{"formula": "TaZrSe3Te", "sg": "P3m1", "xc": "LDA", "calculated band gap [eV]": 0.00}
{"formula": "MnP-type NiSi", "sg": "Pnma", "case": "-3% biaxial strain in the (010) plane, other dimensions held", "xc": "LDA", "calculated band gap [eV]": 0.00, "observed": "unstrained NiSi (Pnma): band gap 0 eV (metallic, no gap)"}
{"formula": "ordered Sn0.25Si0.75O2", "sg": "R3m, no. 160", "case": "under 1.5 GPa pressure", "xc": "HSE06@PBE", "calculated band gap [eV]": 5.02}
{"formula": "W2MoS4Se2", "case": "2D form", "xc": "GFN1-xTB (tight binding)", "calculated band gap [eV]": 1.83}